Formula, Space group, observed, Method, Result
SnSb, "I-4m2, #119", SnSb (phase not stated): density 6.94 g/cm³, GGA-PBEsol, a-axis length 5.945 angstrom; lattice parameter c 3.133 angstrom; theoretical density 7.213 g/cm3; mean nearest-neighbour distance 3.074 angstrom; minimum interatomic distance 3.074 angstrom
Cs2SnBrCl5, "I4mm, #107", -, GGA-PBEsol, a-axis length 7.421 angstrom; lattice parameter c 10.32 angstrom; theoretical density 3.749 g/cm3; mean nearest-neighbour distance 2.743 angstrom; minimum interatomic distance 2.445 angstrom
In2GaPAs2, "P3m1, #156", -, GGA-PBE, a-axis length 4.219 angstrom; lattice parameter c 10.35 angstrom; theoretical density 4.996 g/cm3; mean nearest-neighbour distance 2.529 angstrom; minimum interatomic distance 2.390 angstrom
LiCd, "Fd-3m, #227", "a = 6.7 Å (289 K, X-ray diffraction)", DFT-LDA, a-axis length 6.476 angstrom